First-principles data

BLYP run on IrRh2 [P-3m1], Ag substituting for Ir, under -1.6% of biaxial strain in the (0001) plane ({111} on the underlying cubic axes), 25% Ag finished: electronic DOS in a window of about ±0.4 eV centered on the Fermi energy = 1.356 states/eV per atom
DFT (r2SCAN) run on cubic AgPb3 [No. 225] finished: electronic DOS in a window of about ±0.4 eV centered on the Fermi energy = 0.581 states/eV per atom
TPSS run on L12 Fe3Pt [No. 221], Pb-for-Pt substitution, 25% Pb doping finished: electronic DOS in a window of about ±0.4 eV centered on the Fermi energy = 1.020 states/eV per atom, degree of spin polarisation around E_F = -45.57 %, net spin magnetic moment per cell = 31.2 μB, maximum site-projected spin moment = 2.531 μB
DFT-PBEsol run on monoclinic Ge3C [No. 8] (remark: doubtful: it relaxed to a cell whose proportions differ from the given one's by over 8%) finished: electronic DOS in a window of about ±0.4 eV centered on the Fermi energy = 0.178 states/eV per atom
GFN1-xTB (tight binding) run on trigonal ordered NbS1.25Se0.75 [No. 156] (remark: doubtful: the average over energy may be far from the value at the Fermi level itself, and can even change the other way) finished: electronic DOS in a window of about ±0.4 eV centered on the Fermi energy = 1.041 states/eV per atom
DFT-PBEsol run on orthorhombic ordered Hf0.5Zr0.5NbN2 [No. 25] finished: electronic DOS in a window of about ±0.4 eV centered on the Fermi energy = 0.364 states/eV per atom, formation energy referenced to the P-6m2 phases of HfNbN2 and ZrNbN2 = 0.117 meV per atom
revPBE run on monoclinic Ta2Nb3TiC6 [No. 6], Cl-for-C substitution (next to 1 Nb, 4 Ta and 1 Ti), 16.7% Cl doping finished: electronic DOS in a window of about ±0.4 eV centered on the Fermi energy = 0.433 states/eV per atom
DFT-PBE run on cubic Fe3NiO4 [No. 221] finished: electronic DOS in a window of about ±0.4 eV centered on the Fermi energy = 0.853 states/eV per atom, degree of spin polarisation around E_F = -83.55 %, maximum site-projected spin moment = 3.683 μB, formation energy referenced to the Fm-3m phases of FeO and NiO = -2.273 meV per atom
DFT (LDA) run on tetragonal MnFe2Ni9 [No. 123], Li-for-Ni substitution (site 4 of 4), 11.1% Li doping finished: electronic DOS in a window of about ±0.4 eV centered on the Fermi energy = 0.903 states/eV per atom, degree of spin polarisation around E_F = -29.42 %, net spin magnetic moment per cell = 13.17 μB, maximum site-projected spin moment = 3.034 μB
DFT-PBEsol run on cubic PtHg4 [No. 229] finished: electronic DOS in a window of about ±0.4 eV centered on the Fermi energy = 0.186 states/eV per atom
DFT (r2SCAN) run on Al3In [R-3m], neutral H interstitial, under -1.5% of biaxial strain in the (111) plane, 36-atom cell finished: electronic DOS in a window of about ±0.4 eV centered on the Fermi energy = 0.400 states/eV per atom
DFT-PBEsol run on Cu4BiAs3S4 [Pm] finished: electronic DOS in a window of about ±0.4 eV centered on the Fermi energy = 0.131 states/eV per atom